Calculated properties

crystal & symmetry & case & theory & remark & result \\
\hline
Sn-substituted rutile TiO$_{2}$ (1 Sn_Ti per 8-f.u. cell) & - & (110) film coherently strained to SnO$_{2}$, space group Cm & r2SCAN+rVV10 & not checked against measurements & energy cost of straining the stress-free cell 208.3 meV per formula unit; mean in-plane stress (positive for tension) 15.1 GPa; in-plane epitaxial strain applied through basal lattice constant a (positive for tension) 2.98 %; in-plane strain ε$_{∥}$ applied via c (> 0 for tension) 7.32 % \\
[VOCl(OH)(H$_{2}$O)$_{3}$]⁺ dissolved in water & - & geometry: distorted octahedral, multiplicity: 1 & B3LYP-D4/C-PCM with no outer waters & - & highest vibrational wavenumber in the harmonic approximation 3823 cm^-1 \\
H_O in a-InGaO (In:Ga = 1:1) & - & averaged over sites & HSE06 + transition-state theory with r2SCAN prefactors & a learned potential made the glass; not checked against measurements; in r2SCAN it would probably ionise first at some sites & log10 k$_{hop}$(100 °C) in s⁻¹, minimum-E$_{a}$ transfer of H from a metal cation to a lattice oxygen giving OH, charge state +1 -1.5; log10 k$_{hop}$(250 °C) in s⁻¹, minimum-E$_{a}$ transfer of H from a metal cation to a lattice oxygen giving OH, charge state +1 2.6; log10 k$_{hop}$(400 °C) in s⁻¹, minimum-E$_{a}$ transfer of H from a metal cation to a lattice oxygen giving OH, charge state +1 5.0 \\
slab model of the tetragonal Hf$_{0.5}$Zr$_{0.5}$O$_{2}$ (110) surface (P42/nmc, free-standing, 2 cation layers) & - & indices based on a 3.6 × 3.6 × 5.2 Å unit cell, Hf and Zr ordered on alternate planes, no adsorbates, symmetry fixed & one-shot HSE06 on r2SCAN+rVV10 orbitals and geometries & not checked against measurements; keeps its phase only while its symmetry is held; the k-mesh can miss a band edge & IP (average of both sides) 7.84 eV; E$_{vac}$ − E$_{CBM}$ averaged over both faces 5.18 eV; theoretical E$_{gap}$ (counting any surface states) 2.65 eV \\
In$_{2}$O$_{3}$ in the amorphous phase & - & O atom (bonded to 3 In; 3.92 Å from the defect) at interstitial H (charge -1; as H on metal; nearest metals In at 1.9 Å, In at 1.9 Å, In at 2.6 Å, In at 2.6 Å and In at 3.8 Å) & LAK on r2SCAN geometries & such values missed their lab check; a learned potential made the glass; usually not the lowest form at this charge & NQCC C_Q for ¹⁷O 4.80 MHz \\
rutile-based superlattice of TiO$_{2}$ and GeO$_{2}$ layered parallel to the (100) plane & - & 2 and 1 cation planes in turn, stress-free, space group Pnnm & r2SCAN+rVV10 & not checked against measurements & mean Ti–X distance (X = bonded atom) 1.947 Å; min. Ti bond length 1.910 Å; effective coordination number of Ti 5.9; largest titanium shift from the ideal position 0.04 Å; mean Ge–X distance (X = bonded atom) 1.899 Å; min. Ge bond length 1.885 Å \\
cubic Ir & Fm-3m & N-N pair (interstitial N), 108-atom host supercell & PBEsol on rescaled r2SCAN geometries & not checked against measurements; the interaction reaches far, so further shells and periodic images may matter & binding energy (most stable structure identified, positive for attraction and negative for repulsion) 0.301 eV \\
reaction SiH2OC(CH3)(CHC(CH3)(O))* → acac* + SiH2* on Ni/Si-terminated NiSi(010) (axes b < a < c) & - & acac: acetylacetonate & optB88-vdW//rev-vdW-DF2 & not checked against measurements & reaction energy relative to isolated adsorbed species, without coadsorbate interactions -0.51 eV \\